At the r²SCAN+rVV10 level, a full inhibitor layer of C6H6 (bound by C6H6 → C6H5* + ½ H2) on bare Mo(110) slab (grafting density 2.6 molecules/nm², 1.54 nm² simulation cell) shows a mean d(C-Mo) of the bonds to the surface of 2.34 angstrom, an average Bader partial charge of the largest surface-bound fragment of a molecule of -1.51 e and a supercell dipole moment change from the uninhibited surface, positive when the positive end points to the vacuum of 1.09 e Å.